{"formula": "6H-carborundum", "case": "initial symmetry P63mc, configuration 2", "xc": "r2SCAN+D3(BJ)", "remark": "doubtful: it includes the strain energy of another functional's geometry", "energy difference ΔE with respect to the P3m1 phase [meV/atom]": -623.1}